{"compound": "4H-SiC", "space_group": "P6_3mc", "system": "pair made of an oxygen atom occupying a carbon lattice site and a nitrogen atom occupying a carbon lattice site, in its lowest form at each charge", "method": "DD-r2SCAN", "remark": "not checked against measurements", "Ω_rel for q = +1 with E_F at the valence-band maximum [Å3]": 0.7, "trace of the relaxation volume tensor for q = +1, E_F at the CBM [Å3]": 1.2, "strain derivative of the defect formation energy, dE_f/dε, for biaxial tension in the (001) plane, q = +1, E_F at the VBM [meV/%]": -74, "strain derivative of the defect formation energy for uniaxial stress along [100] (tensile strain positive), charge state +1, E_F at the VBM, minimum over defect orientations [meV/%]": -195, "strain coefficient of the formation energy (tension positive) for uniaxial loading along [100] with free lateral relaxation, most positive over orientations, charge +1, Fermi level at E_V [meV/%]": 77}
{"compound": "HfO2", "space_group": "Pca2_1", "system": "pair made of an oxygen monovacancy and a titanium atom occupying a hafnium lattice site, in its lowest form at each charge", "method": "DD-r2SCAN", "remark": "not checked against measurements", "Ω_rel for q = -1 with E_F at the valence-band maximum [Å3]": -2.4, "trace of the relaxation volume tensor for q = -1, E_F at the CBM [Å3]": -4.2}
{"compound": "diamond cubic Si", "space_group": "Fd-3m", "system": "interstitial N, in the lowest form on its migration path", "method": "GGA-PBEsol", "remark": "the same calculation in r2SCAN missed its lab check", "Ω_rel for q = -1 with E_F at the valence-band maximum [Å3]": 8.6, "trace of the relaxation volume tensor for q = -1, E_F at the CBM [Å3]": 11.6}